DFT results

DFT-r2SCAN run on Ti4W6O25 (space group Cmcm) finished: net moment = 0.00 μB per atom
DFT-HSE06 run on MgBeF4 (space group I41/a) finished: net moment = 0.00 μB per atom